Ca2WO5 in C2, (0 0 1) face, 5.4 Å film | HSE | surface energy 0.7 J/m²
Cu3Sn in Pm-3m | r²SCAN+SOC (remark: doubtful: it includes the strain energy of another functional's geometry) | energy of formation 0.1 eV per atom [experiment: Cu3Sn (phase not stated): formation enthalpy -30.1 kJ/mol]
Pb2SeTe in R3m, (11-20) face, 4.3 Å film | HSE | surface energy 0.2 J/m²
PdAu2Zn5 in C2/m | r²SCAN | lattice constant a 5.885 Å | lattice constant b 5.876 Å | lattice constant c 7.458 Å
Ti3Pd4Sb4 in I-42m | PET-MAD-S 1.6 (machine-learned potential) | elastic constant C44 46.30 GPa | highest zone-centre vibration of the computed cell 232.1 cm⁻¹ | Poisson's ratio (Hill average) 0.354 | longitudinal speed of sound in a polycrystal 4.453 km/s | transverse speed of sound in a polycrystal 2.116 km/s | elastic Debye temperature 255.7 K
Ca2CoC in I-42d, Sr substituting for Ca, 1 in 12 | GGA-PBEsol | substitution energy 0.3 eV
Sc3Rh2Ag in P4/mmm, neutral silver vacancy (V_Ag), 24-atom cell, from the pure elements | PET-OMAD-S (machine-learned potential) | defect formation energy 1.3 eV
ThCd2 in P6/mmm, indium atom occupying a cadmium lattice site (In_Cd), 16.7% In | MS-PBEl | density of states within about 0.4 eV of the Fermi level 0.716 states/eV per atom
CdZn2S3 in Cc, (0 1 0) face, 5.9 Å film | GGA-PBEsol | electron affinity 3.7 eV
Hf2Zr2VN5 in R-3m | GGA-PBEsol (remark: not the ground state; doubtful) | density of states within about 0.4 eV of the Fermi level 0.458 states/eV per atom
mercury(II) oxide in P3_221, selenium atom occupying an oxygen lattice site (Se_O), 1 in 12 | HSE06+D3 | mean distance from the doped site to its 2 nearest neighbours 2.418 Å | change in volume per atom 8.228 %
Zr2TiSn2Se10 in P3m1, aluminum atom occupying a tin lattice site (Al_Sn) (site 1 of 2), 1 in 6 | LDA (remark: doubtful: it includes the strain energy of another functional's geometry) | substitution energy -0.9 eV
InGaAl3As3Sb2 in C222 | HSE | mean distance from In to its 4 nearest neighbours 2.639 Å
Ti9Zn3C2N in P-3m1 | HISS (remark: doubtful: it includes the strain energy of another functional's geometry) | energy of mixing from Ti3ZnN and Ti3ZnC in the Pm-3m structure -2.201 meV/atom
vanadium disilicide in P3_212, bismuth atom occupying a vanadium lattice site (Bi_V), 1 in 9 | LDA | density of states within about 0.4 eV of the Fermi level 0.430 states/eV per atom
lutetium tantalate in P2_1/c | HSE | theoretical widest gap near the Fermi level 5.440 eV | theoretical gap between filled and empty levels 5.440 eV
B20 cobalt monosilicide in P2_13, beryllium atom occupying a silicon lattice site (Be_Si), 25% Be | rSCAN | net spin moment of the cell 2.059 μB | largest spin moment on one atom 0.629 μB
SrTiSn3 in P6_3/mmc, (11-20) face, 3.5 Å film | GGA-PBEsol | work function 4.3 eV
Cs2AgCoI5Cl in Cm | M08-SO | theoretical band gap 3.9 eV
RuCoCuAl in F-43m | GGA-PBEsol | lattice constant a 5.784 Å
ScAu4Zn2Al in R-3m, neutral gold-on-scandium antisite (Au_Sc), 32-atom cell, from the pure elements | AM05 (remark: doubtful: it includes the strain energy of another functional's geometry) | defect formation energy 2.1 eV
Cu3Al2 in R-3m, (10-11) face, 9.3 Å film | AM05 | surface energy 1.6 J/m²
VMoRu in P4/nmm | r²SCAN+D3(BJ) | volume 14 Å³ per atom
Ge3Si in P2_1/m, (0 1 0) face, 11.8 Å film, hydrogen-capped | LAK (remark: doubtful: it includes the strain energy of another functional's geometry) | surface energy relative to the bulk and H2 molecules 0.196 J/m²
Li4Cl3Br in Pm-3m, magnesium atom occupying a lithium lattice site (Mg_Li) (next to 6 Cl), 1 in 32 | r²SCAN | onset of strong absorption (10 per μm) 7.322 eV | reflectance at 589 nm 9.905 % | refractive index at 589 nm 1.897 | extinction coefficient at 589 nm 0.171 | refractive index at 193 nm 2.186 | extinction coefficient at 193 nm 0.049
Ta2WMo8 in C2/m, (100) surface, 15.5 Å film | r²SCAN+SOC | density of states within about 0.2 eV of the Fermi level 0.662 states/eV per atom
Ti5TaAl2C4 in P-3m1, neutral aluminum-on-titanium antisite (Al_Ti) (site 2 of 3), 48-atom cell, from the pure elements | r²SCAN+SOC (remark: doubtful: it includes the strain energy of another functional's geometry) | defect formation energy 2.1 eV
CdHg2SSe2 in Cmc2_1 | GGA-PBEsol | volume 27 Å³ per atom
SrLa4Ag5, (110) film, about 8 Å thick | HSE | work function 2.9 eV
Al6C3N2 in R-3m, rhodium atom occupying an aluminum lattice site (Rh_Al) (next to 1 N), 1 in 24 | r²SCAN+rVV10 (remark: doubtful: the moment doesn't fit the electron count, so bands are partly filled on this k-mesh) | net spin moment of the cell 3 μB | largest spin moment on one atom 1.321 μB
CrB-type YGe, (1 1 0) face, 3.9 Å film | HSE12s+SOC (remark: doubtful: it includes the strain energy of another functional's geometry) | surface energy 1.7 J/m²
KNa2 in P6_3/mmc, (10-10) face, 19.0 Å film | HSE (remark: doubtful: it includes the strain energy of another functional's geometry) | surface energy 0.2 J/m²